Simulation summary

Within HSE06 ΔSCF on r2SCAN+rVV10 geometries, a C atom (bonded to 2 F and C; C-F 1.30 Å, C-C 1.34 Å) of intact adsorbed hexafluorobutadiene on F/a-Al2O3 at 7.2 F atoms nm⁻² (0.90 nm⁻² coverage) (remark: its lab check passed, but had no case like this; one small patch, and a learned potential made the glass; the surface is metastable, as it has a lower form) is found to have a core-level C 1s binding energy (from the vacuum level of the adsorbate-free surface, calibrated to one measured line) of 296.62 eV.